Calculated properties

Formula; Space group; Functional; Result
Ta₄GaGeC₂; P-6m2; r²SCAN; "magnitude of the Ge quadrupole coupling constant 55.0 MHz; maximum germanium nuclear quadrupole resonance (NQR) frequency 9.17 MHz; electric field gradient (EFG) Vzz at carbon nuclei 0.01 ×10²¹ V/m²"
Ag₉Ge₂O₈(NO₃); P1; r²SCAN; splitting of the top two valence bands 0.06 eV
Ca₃Ga₅Al₆; Pmmn; r²SCAN; "nearest-neighbour Ga–Al distance 2.53 Å; Al–Al nearest-neighbor distance 2.66 Å; nearest-neighbour Ca–Ga distance 3.10 Å"
ZrTeS; Pm; r2SCAN+rVV10; "CIE L* 67; a* coordinate in CIELAB color space -2; b* value 3; C* value in CIELAB color space 4"